Crystal; Space group; System; Method; Remark; Result
BaRh2GeP; -; (100) film, about 8 Å thick; r2SCAN meta-GGA; -; density of states N(E) averaged over approximately EF ± 0.2 eV 0.492 states/eV per atom
Fe2Co3Ni2; R3m; (11-20) surface, 4.9 Å film; r2SCAN meta-GGA; -; "density of states N(E) averaged over approximately EF ± 0.2 eV 0.793 states/eV per atom; spin polarization near the Fermi level -61.61 %; largest on-site spin moment 3.268 Bohr magnetons"
trigonal W2C (tungsten hemicarbide); P-31m, trigonal; (11-20) surface plane, t_film = 7.8 Å; GGA-PBEsol; -; density of states N(E) averaged over approximately EF ± 0.2 eV 0.706 states/eV per atom
Mg3RhAg2; -; (101) thin film, thickness t ≈ 9 Å (ordered-cell indices), Zn substitution at the outermost Ag sites; r2SCAN meta-GGA; doubtful; density of states N(E) averaged over approximately EF ± 0.2 eV 0.395 states/eV per atom